bare TiN(100), tricarbonyl(cycloheptatriene)molybdenum adsorbed on a full inhibitor layer of acetic acid (bound by AcOH → C2H3O2* + ½ H2; 5.6 per nm²), less one molecule per cell,, 1.78 nm² cell / transition-state theory on r2SCAN+rVV10 (remark: not checked against measurements; with estimated vibrations) / Arrhenius activation energy of molecular desorption at 250 °C 1.18 eV / log10 of the pre-exponential for desorption of the adsorbed molecule without reaction, in s⁻¹, at 250 °C 20.2 / common logarithm of k$_{des}$ in s⁻¹ for the molecularly adsorbed species leaving intact at 150 °C 6.1 / common logarithm of k$_{des}$ in s⁻¹ for the molecularly adsorbed species leaving intact at 250 °C 8.8 / common logarithm of k$_{des}$ in s⁻¹ for the molecularly adsorbed species leaving intact at 350 °C 10.6
a-SiO$_{2}$ surface, OH coverage 4.1 nm⁻², etch step (*O)2SiF(OH) + HF(g) → (*O)SiF2(OH) + *OH (HF breaking the Si-O back bond), initial first coordination shell of one Si: F at 1.59 Å and O at 1.59, 1.61, 1.63 Å, in-plane cell area 1.45 nm² / transition-state theory on ωB97M-V//r2SCAN+rVV10 with a CCSD(T) cluster correction (remark: r2SCAN+rVV10 missed its lab check on barriers; a higher saddle may lie on the way; one patch of a glass that a learned potential made; one site of one small amorphous model; the reference surface relaxed to a lower form; the surface is metastable, as it has a lower form) / common logarithm of the reaction frequency per free site in s⁻¹ at 250 °C, gas supplied at 1 Torr -3.2 / common logarithm of the reaction frequency per free site in s⁻¹ at 600 °C, gas supplied at 1 Torr -0.9 / base-10 logarithm of the forward rate constant in s⁻¹ at 25 °C, with the adsorbed state as the initial state -8.4 / base-10 logarithm of the forward rate constant in s⁻¹ at 250 °C, with the adsorbed state as the initial state 0.4 / base-10 logarithm of the forward rate constant in s⁻¹ at 600 °C, with the adsorbed state as the initial state 5.1
monoclinic hafnium(IV) oxide, Rh interstitial, total magnetization (μB): 1 for q = +2, 0 for q = +1 / r²SCAN (remark: such values missed their lab check) / luminescence band width at 0 K for capture of an electron by the defect with charge +2 0.49 eV
gas-phase reaction AlHMe2 + NH3 → AlHMe(NH2) + CH4 / ωB97M(2)//PBE0-D3(BJ) (remark: not checked against measurements; the barrier from the reactants' complex may be much higher) / single-step enthalpy barrier at 298 K from separated reactants 21.0 kJ mol⁻¹
polar orthorhombic (Pca21) ZrO2 with Dy on 12.5% of the cation sites and compensating vacancies on 3.12% of the O sites, stress-free, one quasi-random Zr28Dy4O62 cell, single domain, axis 1 the long one and 3 along the polarization as counted from fluorite / GGA-PBEsol (remark: not checked against measurements; a more distorted form of the stress-free polar phase is lower) / elastic stiffness C$_{44}$ 66 GPa / elastic stiffness C$_{55}$ 65 GPa / elastic stiffness C$_{66}$ 95 GPa
gaseous AlCl(OH)⁺, singlet, cation of: chloro(hydroxo)aluminium / ωB97X-D3(BJ) / zero-point energy 0.394 eV / harmonic wavenumber of the lowest-frequency vibration 132 1/cm / highest harmonic frequency ω$_{max}$ 3986 1/cm
atomic O on O-precovered Rh(111) (9.9 O/nm²), 1.01 nm² surface supercell / optB88-vdW//rev-vdW-DF2 (remark: the same calculation in rev-vdW-DF2 missed its lab check on clean surfaces) / energy of formation from H$_{2}$O(g) and H$_{2}$(g) 1.58 eV / E$_{ads}$ − E$_{ads}$(clean surface), positive if weaker 1.42 eV
gas-phase ion-pair dissociation e⁻ + SiFCl$_{2}$Br → SiCl$_{2}$Br⁺ + F⁻ + e⁻ / r2SCAN-D4//ωB97X-D3(BJ) (remark: not checked against measurements) / thermodynamic threshold energy at 0 K 10.95 eV